Computed values

## NiBa3C6 [P63/m]
r2SCAN+rVV10 results
shear modulus: 19 GPa
Young's modulus: 51 GPa

## CrAl3O6 [P21/m]
r2SCAN+U results
shear modulus: 103 GPa
Young's modulus: 265 GPa

## 1T-MnO2 [P-3m1]
r2SCAN+U results
shear modulus: 43 GPa
Young's modulus: 104 GPa

## HfRbAsS [P21/c]
DFT-r2SCAN results
shear modulus: 34 GPa
Young's modulus: 83 GPa

## Ti13Se8S18 [P-3]
r2SCAN+rVV10 results
shear modulus: 28 GPa
Young's modulus: 69 GPa

## HfTi3C4 [Pm-3m]
r2SCAN+rVV10 results
shear modulus: 192 GPa
Young's modulus: 462 GPa

## KPt63 [Fm-3m]
DFT-r2SCAN results
shear modulus: 58 GPa
Young's modulus: 162 GPa

## CoNb2O3 [P4/mmm]
DFT-PBEsol results
shear modulus: 118 GPa
Young's modulus: 305 GPa

## IrNiLa [Imma]
DFT-r2SCAN results
shear modulus: 42 GPa
Young's modulus: 116 GPa

## GaCo3WV2Ge2 [Imm2]
DFT-r2SCAN results
shear modulus: 101 GPa
Young's modulus: 260 GPa

## Hf2K2O5 [C2/m]
DFT-r2SCAN results
shear modulus: 22 GPa
Young's modulus: 58 GPa

## Pb2PdMoO6 [P21/m]
r2SCAN+rVV10 results
shear modulus: 21 GPa
Young's modulus: 53 GPa